Simulation summary

* low-density amorphous InGaZnO₄ (5.24 g/cm³), O atom (neighbours Ga at 1.87 Å (which has 4 O), Zn at 1.88 Å (4 O), In at 2.07 Å (3 O); 3.45 Å from the defect) at an O vacancy holding one H (charge 0; as H on metal; the missing O was bonded to 2 Ga and 2 Zn; nearest metals Ga at 1.7 Å, Zn at 2.5 Å, Ga at 2.9 Å, In at 3.3 Å and Zn at 3.5 Å): r2SCAN meta-GGA (remark: a learned potential made the glass; this form is never the stable one in HSE06) spin-up minus spin-down s-electron count in the atomic PAW sphere 0.005 electrons, spin-up minus spin-down p occupancy of the atom's PAW sphere 0.047 electrons